| Crystal | Symmetry | Functional | Average DOS within approximately ±0.2 eV of the Fermi level [states/eV per atom] | Fermi velocity averaged over the Fermi surface [10⁵ m/s] |
|---|---|---|---|---|
| ordered Zr0.5Ti0.5Si | Pmm2 | PBEsol | 0.533 | 4.239 |
| Heusler AuCuZn2 | - | PBEsol | 0.237 | 13.73 |